DFT results

Formula; Symmetry; experiment; Method; Theoretical band gap [eV]
Ru2Ge3; I4/mmm; Ru2Ge3 (tetragonal high-temperature phase, P-4c2): band gap = 0.34 eV (high-temperature phase, gap derived from resistivity, resistivity vs temperature); DFT (PBEsol); 0.0